Simulation summary

According to ωB97M-V/SMD//B3LYP-D4 with no outer waters, aqueous [Fe(C4H5NO2)(OH)(H2O)4]²⁺ (octahedral, sextet, ligand bound by 1 carbonyl O, protonated at amide N; ligand, in any protonation state: succinimidate) has an IAO-derived charge on the iron atom of 1.92 e, an intrinsic atomic orbital charge on the succinimidate ligand of 0.12 e, a ⟨q_IAO⟩ of the H₂O ligands of 0.12 e, an IAO charge on the hydroxide ligand of -0.53 e, a q_IAO(most positive H) of 0.449 e and a Fe atomic spin density of 4.32.
According to r2SCAN + T-matrix and Boltzmann transport, N on O's site in β-Ga2O3 (C2/m) (threefold (two tetrahedral Ga neighbors) O site, charge -1, no free-carrier scattering, 1e20 defects/cm³) (remark: this method missed its lab check on dopants that give free carriers; the defect's scattering is probably a little low; the longest shear waves are probably too slow) has a mean phonon scattering rate at 1 THz due solely to defect-induced IFC changes of 0.038 ns⁻¹.
According to r2SCAN+rVV10, an orthorhombic (Pca2_1) Hf₀.₅Zr₀.₅O₂(001) ferroelectric capacitor with Ti-terminated TiN(111) electrodes at zero bias (8 cation planes thick, ordered alloy, rock-salt TiN strained to fit the film, abrupt single-domain model, polarization counted from cubic fluorite, with Ti in place of all the outermost cations at its top interface, polarized toward the top interface, at the interface that the polarization points toward) (remark: not checked against measurements; the film became distorted at an interface; the film reconstructed here) has an areal number density of film O to electrode Ti contacts of 22.7 per nm², a d_min(O_film–Ti_electrode) of 2.04 angstrom, an average O–Ti contact length (O in the film, Ti in the electrode) of 2.10 angstrom, a number of film–electrode Ti–Ti contacts per unit area of 24.0 per nm², a minimum separation between Ti atoms of the film and Ti atoms of the electrode of 2.71 angstrom and a mean interatomic distance for film–electrode Ti···Ti contacts of 3.18 angstrom.
At the HSE06 level, Ti on an inner site of S in free-standing monolayer TiS3 (remark: the same atoms are lower as another defect; the spin is unsure; may be a broken-symmetry spin state; such sites, shapes and spins missed their lab check) shows an overall spin moment when the charge is +2 of 2 μ_B.
At the HSE06 on r2SCAN geometries level, an O atom (bonded to 2 In and 1 Ga; 2.86 Å from the defect) at interstitial H (charge -1; as H on metal; nearest metals Ga at 1.7 Å, In at 2.0 Å, In at 2.7 Å, Ga at 3.1 Å and Ga at 3.1 Å) in amorphous InGaZnO4 (cooled at 270 K/ps) (remark: such values missed their lab check; a learned potential made the glass; usually not the lowest form at this charge) shows a NQCC C_Q for ¹⁷O of 5.38 MHz.
According to r2SCAN+rVV10, P21/c Hf₀.₅Zr₀.₅O₂ with 6.25% of the cations replaced by Sc and 3.12% by W (stress-free, one quasi-random Zr15Hf14Sc2WO64 cell) (remark: not checked against measurements) has a bulk modulus K (VRH) of 175 GPa and a polycrystalline shear modulus in the Hill approximation of 96 GPa.
At the r2SCAN+rVV10 level, 2L GaSe (parallel, AbbA BccB → AbbA CaaC midpoint) (sites lettered from the bottom, anions in capitals, in an applied vertical field D/ε0, positive upward, atoms held fixed) (remark: not checked against measurements) shows an energy relative to AbbA BccB stacking at -2 V/nm of 13.96 meV per unit cell, an energy relative to AbbA BccB stacking at -1 V/nm of 13.86 meV per unit cell, an energy relative to AbbA BccB stacking at -0.4 V/nm of 13.80 meV per unit cell, an energy relative to AbbA BccB stacking at 0 V/nm of 13.75 meV per unit cell, an energy relative to AbbA BccB stacking at 0.4 V/nm of 13.71 meV per unit cell and an energy relative to AbbA BccB stacking at 1 V/nm of 13.63 meV per unit cell.
At the transition-state theory on rev-vdW-DF2//r2SCAN+rVV10 level, H2 adsorbed on amorphous Al2O3 with 7.2 OH per nm², carrying the product of O-H* + RuO4 → O-RuO3(OH)* (1.11 nm² cell) (remark: not checked against measurements; one patch of a glass that a learned potential made; the slab has a lower form) shows an Arrhenius E_a for molecular desorption at 250 °C of 0.02 eV, a log10 of the molecular desorption rate constant in s⁻¹ at 150 °C of 12.8, a log10 of the molecular desorption rate constant in s⁻¹ at 250 °C of 12.9, a log10 of the molecular desorption rate constant in s⁻¹ at 350 °C of 12.9 and a log10 of the molecular desorption rate constant in s⁻¹ at 450 °C of 12.9.
According to HSE06, a C_Zn center in ZnO (charge +2, C relaxed off the site) (remark: rough, as an atom is too loosely held to be harmonic) has an on-site IFC of C (softest axis) of 23.1 eV/Å², a middle eigenvalue of the on-site force-constant matrix of C of 65.4 eV/Å² and an on-site force constant of C along the stiffest direction of 65.8 eV/Å².
According to r²SCAN, a H_O center in rhombohedral YOF has a d_NN(H–Y) at q = -1 of 2.25 angstrom and a H off-site displacement, q = -1 of 1.89 angstrom.
According to rev-vdW-DF2, the surface reaction Ir(C₂H₅)F₅_ads → Ir(C₂H₄)F₅_ads + H_ads on single-crystal Ir(111) (remark: this method puts whole depositions too far uphill) has an energy change of the surface reaction, each species adsorbed on its own of -0.38 eV.
At the HSE06 level, a Snᵢ center in Si (in the lowest form on its migration path) (remark: the same calculation in r2SCAN missed its lab check) shows a charge-state +2 relaxation volume, Fermi level pinned to the valence band edge of 23.7 Å^3 and a relaxation volume (charge state +2, electron reservoir at the CBM) of 18.0 Å^3.